Ce-doped monoclinic Hf₀.₅Zr₀.₅O₂ (P21/c) with 12.5% of cation sites substituted, clamped to the polar phase's (001) plane at +2% biaxial strain, in its own lowest orientation, one quasi-random Hf14Zr14Ce4O64 cell by DFT (LDA) (remark: not checked against measurements) -> minimum pseudocubic lattice parameter 5.146 Å, intermediate pseudocubic lattice parameter 5.151 Å, maximum pseudocubic lattice parameter 5.335 Å
gas-phase EI fragmentation pathway SnH₃F + e⁻ → SnH₃ + F⁺ + 2e⁻ by ωB97M-V//ωB97X-D3(BJ) (remark: not checked against measurements) -> 0 K thermochemical threshold energy 22.43 eV
diamond cubic Si (Fd-3m), Pt on Si's site, net spin 1 μB at charge +1 and 0 μB at charge 0 by HISS (remark: the spin is unsure) -> ΔQ (+1/0) 2.30 amu^½ Å, max. atomic displacement, +1/0 0.14 Å
anatase (TiO₂), Fe_Ti, charge 0, spin 2, about D2d symmetry, nucleus: Ti with 6 O at 1.88 to 2.01 Å, 3.04 Å from the atom with the most spin, mean of 4 alike by hybrid DFT (HSE06) -> local spin population from Voronoi analysis 0.006 electrons, atomic s spin population ρ_s (PAW sphere) 0.001 electrons, p-orbital spin population in the atom's PAW sphere 0.001 electrons, integrated d spin density inside the atomic PAW sphere 0.005 electrons